DFT results

We ran r2SCAN+rVV10 on Ra2PaAs3 (space group C2/m) and found that its 6d-projected electron count per Pa site in the occupied bands is 2.9, its 5f-projected electron count per Pa site in the occupied bands is 1.6, its centroid of the occupied Pa 5f PDOS (E_VBM = 0) is -0.67 eV, its 4s-projected electron count per As site in the occupied bands is 1.6, its centroid of the occupied As 4s PDOS (E_VBM = 0) is -9.20 eV and its 4p-projected electron count per As site in the occupied bands is 4.2.
When CsKCuSb (space group Cmcm) is calculated with r2SCAN+rVV10, the 5s-projected electron count per Sb site in the occupied bands is 1.7, the centroid of the occupied Sb 5s PDOS (E_VBM = 0) is -8.65 eV, the 5p-projected electron count per Sb site in the occupied bands is 4.6 and the centroid of the occupied Sb 5p PDOS (E_VBM = 0) is -1.62 eV.
When ThTc4Ge2 (space group Cmmm) is calculated with r2SCAN, the reflectance at a wavelength of 450 nm is 58 %, the reflectance at a wavelength of 550 nm is 55 %, the reflectance at a wavelength of 633 nm is 54 % and the reflectance at a wavelength of 650 nm is 54 %.
When K5AsS4Br2 (space group Amm2) is calculated with r2SCAN+rVV10, the E_hull is 62 meV/atom, the cohesive energy per atom is 3.21 eV/atom and the D_calc is 2.40 g/cm³.
We ran r2SCAN shifted to the HSE06 gap+SOC on WTe2 (space group P-6m2) and found that its calculated E_onset − Eg is 0.08 eV, its direct absorption onset at α = 10 μm⁻¹ is 1.73 eV, its direct absorption coefficient at 589 nm is 22 per μm and its limiting efficiency of a 0.5-micrometre-thick solar cell based on the direct absorption spectrum is 30.0 %.
We ran r2SCAN on LiURuO6 (space group P-31c) and found that its 2p-projected electron count per O site in the occupied bands is 4.7 and its centroid of the occupied O 2p PDOS (E_VBM = 0) is -2.84 eV.
When Ba3La3YSe8 (space group R-3m) is calculated with r2SCAN+rVV10, the ωp is 2.75 eV, the rms band velocity at the Fermi level is 5.55 ×10⁵ m/s, the product of electrical resistivity ρ and carrier mean free path λ is 36.1 ×10⁻¹⁶ Ω m², the ħω_p,min is 2.74 eV, the largest principal value of ωp is 2.77 eV and the resistivity–mean free path product along the best axis is 35.1 ×10⁻¹⁶ Ω m².
We ran r2SCAN+SOC on potassium Kurrol's salt (KPO3) (space group P2_1/c) and found that its valence-band spin-splitting energy is 0.00 meV, its linear-in-k valence-band spin-splitting parameter is 0.00 eV Å, its spin-orbit-induced spin splitting in the conduction band is 0.00 meV and its conduction band spin splitting parameter αc is 0.00 eV Å.
When SrZnGaGe2 (space group I-4m2) is calculated with r2SCAN, the shortest Ge–Ge bond length is 2.55 Å, the shortest Ga–Ge distance is 2.61 Å, the shortest Zn–Ge distance is 2.61 Å and the shortest Sr–Zn distance is 3.41 Å.
We ran r2SCAN on YRuPdSi2 (space group I-4m2) and found that its CIE L* is 79, its redness (a*) is 3, its b* value is 15 and its C* value in CIELAB color space is 15.
We ran r2SCAN on MgAuGa (space group F-43m) and found that its C_abs/V of a small sphere in water (400–700 nm) is 37 μm²/μm³ and its C_abs/V of a small sphere in water (700–1350 nm) is 2.1 μm²/μm³.
When Mg2TiCo5B2 (space group P4/mbm) is calculated with r2SCAN, the average volume per atom is 10.8 Å^3/atom.